When n-type conduction in monoclinic La4N2Te2Se (C2/m) is calculated with HSE06 + SOC, the peak relaxation-time-normalized power factor at 300 K is 11 ×10¹⁰ W/(m K² s), the peak relaxation-time-normalized power factor at 600 K is 21 ×10¹⁰ W/(m K² s) and the peak relaxation-time-normalized power factor at 900 K is 27 ×10¹⁰ W/(m K² s).

We ran HSE06 + SOC on n-type conduction in trigonal intermetallic BaCa2Bi2 (P-3m1) and found that its peak relaxation-time-normalized power factor at 300 K is 13 ×10¹⁰ W/(m K² s), its peak relaxation-time-normalized power factor at 600 K is 34 ×10¹⁰ W/(m K² s) and its peak relaxation-time-normalized power factor at 900 K is 53 ×10¹⁰ W/(m K² s).

We ran r2SCAN + SOC on n-type conduction in orthorhombic ordered Cd0.5Zn0.5Se (Pmn21) and found that its peak relaxation-time-normalized power factor at 300 K is 1.3 ×10¹⁰ W/(m K² s), its peak relaxation-time-normalized power factor at 600 K is 3.7 ×10¹⁰ W/(m K² s) and its peak relaxation-time-normalized power factor at 900 K is 6.6 ×10¹⁰ W/(m K² s).

We ran HSE06 + SOC on n-type conduction in tetragonal magnesium aluminum telluride MgAl2Te4 (I-4) and found that its maximum power factor divided by relaxation time at 300 K with a Seebeck coefficient magnitude of at least 100 μV/K is 12 ×10¹⁰ W/(m K² s).

We ran r2SCAN + SOC on n-type conduction in monoclinic lithium aluminum chloride LiAlCl4 (P21/c) and found that its peak relaxation-time-normalized power factor at 300 K is 2.9 ×10¹⁰ W/(m K² s), its peak relaxation-time-normalized power factor at 600 K is 7.9 ×10¹⁰ W/(m K² s) and its peak relaxation-time-normalized power factor at 900 K is 13 ×10¹⁰ W/(m K² s).

We ran HSE06 + SOC on hole-type charge carriers in tetragonal magnesium niobium oxide MgNb2O6 (P42/mnm) and found that its peak relaxation-time-normalized power factor at 300 K is 5.8 ×10¹⁰ W/(m K² s), its peak relaxation-time-normalized power factor at 600 K is 15 ×10¹⁰ W/(m K² s) and its peak relaxation-time-normalized power factor at 900 K is 26 ×10¹⁰ W/(m K² s).

We ran r2SCAN + SOC on hole-type charge carriers in rhombohedral silver aluminum sulfide AgAlS2 (R-3m) and found that its peak relaxation-time-normalized power factor at 300 K is 24 ×10¹⁰ W/(m K² s), its peak relaxation-time-normalized power factor at 600 K is 55 ×10¹⁰ W/(m K² s) and its peak relaxation-time-normalized power factor at 900 K is 94 ×10¹⁰ W/(m K² s).

We ran HSE06 + SOC on hole-type charge carriers in monoclinic Sr2GaGeN (P21/m) and found that its peak relaxation-time-normalized power factor at 300 K is 8.6 ×10¹⁰ W/(m K² s), its peak relaxation-time-normalized power factor at 600 K is 25 ×10¹⁰ W/(m K² s) and its peak relaxation-time-normalized power factor at 900 K is 40 ×10¹⁰ W/(m K² s).